DFT results

vacancy-ordered double perovskite HfCs<sub>2</sub>Cl<sub>6</sub>
functional: r2SCAN+rVV10 shifted to the HSE06 gap
onset of direct absorption at 10 per μm: 5.77 eV
direct absorption at 589 nm: 0.00 per μm
efficiency of an ideal solar cell 0.5 μm thick by direct absorption: 0.0 %

tetragonal NbGeSb in P4/nmm, No. 129
functional: DFT (r2SCAN)
bulk modulus: 132 GPa

ZrV6Ge6 in P6/mmm
functional: DFT (r2SCAN)
mean Bader basin volume (Zr): 14.6 Å³
mean Bader basin volume (V): 11.0 Å³
mean Bader basin volume (Ge): 18.8 Å³

rhombohedral NiFeZr<sub>2</sub>Sb<sub>2</sub> in R3m, No. 160
functional: DFT (r2SCAN)
field gradient Vzz (Fe): 1.38 ×10²¹ V/m²
field gradient's asymmetry (Fe): 0.00
field gradient Vzz (Ni): -1.14 ×10²¹ V/m²
field gradient's asymmetry (Ni): 0.00
quadrupole coupling size (Ni): 4.47 MHz
highest NQR line (Ni): 2.23 MHz

orthorhombic Ag<sub>3</sub>ClF<sub>2</sub> in Pmmn, No. 59
functional: DFT (r2SCAN)
nearest neighbours (Ag–F): 2.36 Å
nearest neighbours (Ag–Cl): 2.56 Å

tetragonal Ag<sub>4</sub>MgSc<sub>3</sub> in P4/mmm, No. 123
functional: DFT (r2SCAN)
interband ε2 (3 eV): 8.1
interband ε2 (5 eV): 5.5

orthorhombic AlBiO<sub>3</sub> in Pnma, No. 62
functional: DFT (r2SCAN)
calculated band gap: 2.86 eV

Tl3Mn2PaSe6 in C2/m
functional: r2SCAN+rVV10
sizes of spin moments (with spin-orbit coupling, Mn): 4.38 μB

triclinic C<sub>12</sub>H<sub>18</sub>O<sub>2</sub> in P-1, No. 2
functional: r2SCAN+rVV10
hole mass (at 6° from a): 4.1 m_e
hole mass (at 3° from c): 18 m_e

monoclinic NpCr<sub>2</sub>Rb<sub>2</sub>S<sub>6</sub> in C2/m, No. 12
functional: DFT (r2SCAN)
largest spin moment within a sphere: 3.05 μB

rhombohedral Cu<sub>2</sub>NiCa in R-3m, No. 166
functional: DFT (r2SCAN)
mean Bader charge (Ca): 1.40 e
mean Bader charge (Ni): -0.47 e
mean Bader charge (Cu): -0.47 e

Ir2GeSi in Pmn21
functional: DFT (r2SCAN)
colour CIELAB (L*): 69
colour CIELAB (a*): -2
colour CIELAB (b*): -4
colour CIELAB (C*): 4